DFT results

When O substituting for F (10-fold site) in NaYF4 [R-3m] (25% O) is calculated with r2SCAN meta-GGA, the net spin magnetic moment per cell is 1 Bohr magnetons and the maximum local spin moment is 0.510 Bohr magnetons.

When a Si-on-Al substitution (site 1 of 2) in ScInAl$_2$O$_6$ [R3] (12.5% Si doping) is calculated with DFT (PBEsol) (remark: doubtful), the net spin magnetic moment per cell is 0.407 Bohr magnetons and the maximum local spin moment is 0.036 Bohr magnetons.

When a neutral vacancy on the Li sublattice (site 3 of 5) in Li$_5$PCl$_2$ [P2/m] (32 atoms/cell) is calculated with DFT-LDA (remark: doubtful), the net spin magnetic moment per cell is 0.015 Bohr magnetons and the maximum local spin moment is 0.002 Bohr magnetons.

We ran HSE06@PBE on a neutral vacancy on the F sublattice in potassium fluoride [Fm-3m] (32 atoms/cell) and found that its net spin magnetic moment per cell is 1 Bohr magnetons and its maximum local spin moment is 0.013 Bohr magnetons.

When a Sb-on-S substitution in Mg$_3$SSe$_2$ [P3m1] (1-in-4 replacement) is calculated with r2SCAN+rVV10, the net spin magnetic moment per cell is 0.999 Bohr magnetons and the maximum local spin moment is 0.296 Bohr magnetons.

When Ge substituting for Al in α-LiAlO2 [R-3m] (under +1% of biaxial strain in the (0001) plane ({111} on the underlying cubic axes), 1 in 13) is calculated with DFT (PBEsol), the net spin magnetic moment per cell is 1 Bohr magnetons and the maximum local spin moment is 0.341 Bohr magnetons.

We ran optB88-vdW on neutral interstitial H in BaCuB$_2$O$_5$ [C2] (27 atoms/cell) (remark: doubtful) and found that its net spin magnetic moment per cell is 0.189 Bohr magnetons and its maximum local spin moment is 0.489 Bohr magnetons.

We ran DFT (PBEsol) on a neutral vacancy on the N sublattice (site 6 of 6) in GaAl$_5$N$_6$ [Cm] (36 atoms/cell) and found that its net spin magnetic moment per cell is 1 Bohr magnetons and its maximum local spin moment is 0.264 Bohr magnetons.